When wurtzite ZnO with 25% Li and 25% Sc on the cation sublattice (relaxed lattice parameters and positions (zero stress), one Zn24Li12Sc12O48 SQS, no configurational averaging) is calculated with PBEsol (remark: not checked against measurements), the lattice parameter a is 3.372 angstrom and the c is 4.745 angstrom.
When the gas-phase dissociation SiHMe(OEt)⁻ → SiHMe + OEt⁻ is calculated with ωB97M-V//ωB97X-D3(BJ) (remark: not checked against measurements), the energy change on dissociation at 0 K is 3.18 eV.
When gaseous W(CO)3 is calculated with PBE0-D3(BJ), the dipole moment μ is 6.83 D, the HOMO eigenvalue is -6.44 eV, the calculated ε_LUMO − ε_HOMO is 3.53 eV, the zero-point correction is 67.0 kJ/mol, the standard absolute molar entropy, 298 K is 353 J/(mol K) and the harmonic wavenumber of the strongest infrared band is 1978 cm^-1.
We ran r2SCAN+rVV10 on the reaction Ga(C2H5)3(g) → Ga(C2H5)2* + C2H5* (dissociative adsorption) at the two atoms of one dimer (bare Si and bare Si) on otherwise H-covered Si(001)-2×1 (2.36 nm² cell) and found that its change in zero-point energy on adsorption, before reaction is 0.01 eV and its ZPE(product) − ZPE(separated reactants) is 0.07 eV.
We ran r2SCAN+rVV10//rev-vdW-DF2 on C2H2* → 2 CH* on Rh(111) (remark: not checked against measurements; the slab's lower magnetic state isn't used) and found that its ΔE_rxn (species adsorbed separately) is -0.57 eV.
When dissociation of cyclo[C(CH2)CHCHCHCH]* into cyclo[C(CH)CHCHCHCH]* and H* on the Ni-terminated (100) slab of δ-Ni2Si (b < a < c) is calculated with RPBE//rev-vdW-DF2, the activation energy (E_a) relative to the adsorbed reactant state is 1.35 eV and the transition-state energy relative to the gas-phase reactant is 0.02 eV.
When acid-mediated (H3O⁺) hydrolytic scission of the Si–O bond in aqueous Si(OH)3-OSn(OH)3 (a molecular model of tin silicate) (1 M etchant, 3 more waters treated explicitly, associative channel) is calculated with ωB97M-V/C-PCM//B3LYP-D4 (remark: this method missed its lab check; the change with temperature is unreliable; the metal has fewer neighbors than in many solids, so may react far more easily than its film; the metal may hold too few waters; forms with a further bridge, which can be much lower, were left out), the log10(k_Eyring/s⁻¹) per bond at 80 °C with 1 mol/L etchant is 2.1 and the log10(k_Eyring/s⁻¹) per bond at 160 °C with 1 mol/L etchant is 3.8.
When a C atom (in C2H5O; bonded to 2 H, O and C) of reacted EtOH (split into C2H5O (on Ga) and H (on N)) on clean (10-10) surface of GaN (θ = 1.01 nm⁻²) is calculated with HSE06 ΔSCF on r2SCAN+rVV10 geometries (remark: its lab check passed, but had no case like this; other products may be lower), the E_B(C 1s) (adsorbate-free surface E_vac = 0, calibrated to one experimental line) is 290.53 eV.
We ran HSE06 on r2SCAN+rVV10 geometries on Fm3̄m Al0.67Sc0.33N with oxygen on 6.25% of its anion sites and charge-compensating vacancies on 2.08% of its cation sites (relaxed lattice parameters and positions (zero stress), one Al31Sc16N45O3 SQS, no configurational averaging) (remark: the same calculation in r2SCAN+rVV10 missed its lab check) and found that its relative energy (wurtzite phase = 0) is 104.2 meV per formula unit.
We ran HSE06 ΔSCF on r2SCAN+rVV10 geometries on a surface O atom (bonded to H and 2 Hf; 0.3 Å below the adsorbate-free surface's top heavy atom) beside the adsorbed product of the step O-H* + RuCp2 → O-Ru(C5H5)* + CpH on hydroxylated (-111) face of monoclinic-phase HfO2 bearing 2.3 terminal and 2.3 bridging OH groups per square nanometer (θ = 0.76 nm⁻²) (remark: its lab check passed, but had no case like this; the product may have lower forms) and found that its E_B(O 1s) (adsorbate-free surface E_vac = 0, calibrated to one experimental line) is 536.32 eV and its ΔE_B(O 1s) relative to the substrate line is 1.12 eV.
We ran HSE06 on wurtzite AlN with Er on 25% of the cation sites (stress-free, one quasi-random Al36Er12N48 cell) and found that its stiffened longitudinal acoustic velocity along c is 7.48 km s⁻¹.
We ran ωB97M-V//ωB97X-D3(BJ) on the gas-phase fragmentation of precursor ion Ru(CO)3(PF3)⁺ to product ion Ru(CO)3⁺ and neutral PF3 (remark: not checked against measurements; far from the other functionals) and found that its energy change on dissociation at 0 K is 1.59 eV.
When the dipolar dissociation (DD) channel e⁻ + Ni(O)H → O⁻ + [NiH]⁺ + e⁻ (gas phase) is calculated with B2GP-PLYP-D3(BJ)//ωB97X-D3(BJ) (remark: not checked against measurements; a ground state's spin is unsure), the thermochemical onset at 0 K is 9.89 eV.
When lanthanum-doped AlN, hexagonal BN-like polymorph with planarity enforced, 8.33% cation-site doping (pinned to the wurtzite polymorph's (0001) surface mesh, biaxial in-plane strain of -2%, cation disorder from a single Al44La4N48 SQS) is calculated with r2SCAN+rVV10, the CN_eff(Al) is 3.4, the average bond length of Al is 1.817 angstrom, the CN_eff(La) is 3.2, the average bond length of La is 2.239 angstrom, the CN_eff(N) is 3.2 and the average bond length of N is 1.817 angstrom.
When wurtzite Al0.75Sc0.25N with La on 16.7% of the cation sites ((0001) film at +2% biaxial strain, one quasi-random Al28Sc12La8N48 cell) is calculated with r2SCAN+rVV10 (remark: the same calculation in HSE06 missed its lab check), the calculated band-gap energy (counting any defect levels) is 2.50 eV.
We ran transition-state theory on r2SCAN+rVV10 on the reaction Si-C + H2S → Si-SH + H-C of one molecule with one Si-C bond in amorphous hydrogenated silicon carbonitride (a-SiCN:H) containing 39 at.% hydrogen (Si36N22C28H54 model) (for one representative 1.9 Å Si–C bond, attacked Si coordinated by 1 N and 3 C, leaving C by 1 H and 3 Si, at 104°, 110° and 121° to the breaking bond) (remark: not checked against measurements; the glass is a bond-switching model; no tunnelling or back reaction) and found that its pre-exponential factor including the ZPE term at 25 °C (log10 of the value in s⁻¹) is 14.2, its log₁₀ of the elementary-step rate constant in s⁻¹ once the molecule has reached the bond, at 400 °C is -1.2, its lg r at 400 °C (reaction frequency r per bond in s⁻¹, gas uptake equilibrated at 1 bar) is -17.3, its pre-exponential factor including the ZPE term at 400 °C (log10 of the value in s⁻¹) is 13.6, its log₁₀ of the elementary-step rate constant in s⁻¹ once the molecule has reached the bond, at 900 °C is 4.9 and its lg r at 900 °C (reaction frequency r per bond in s⁻¹, gas uptake equilibrated at 1 bar) is -7.7.